DFT (PBEsol) run on NaCl-type barium telluride(110) surface, 14.7 Å thick layer finished: IP = 3.98 eV [measured: BaTe (cubic, Fm-3m): ionisation energy = 4.8 eV (298 K, photoelectric threshold)]
HSE06@PBE run on yttrium oxide (Y2O3) (R-3c, No. 167), (0001) surface plane, 12.5 Å thick layer finished: calculated direct gap E_g,dir = 3.794 eV [measured: bulk Y2O3 (cubic, Ia-3): band gap = 5.6 eV]
rVV10 run on ordered Zr0.5Ti0.5Si2(010) surface (Amm2, No. 38), 7.2 Å thick layer finished: calculated bandgap energy = 0.00 eV
MS2 run on HfTi2N3 (R32, No. 155) (remark: doubtful: it includes the strain energy of another functional's geometry) finished: TiN–HfN mixing energy (P-6m2 endmembers as reference) = 2.539 meV atom⁻¹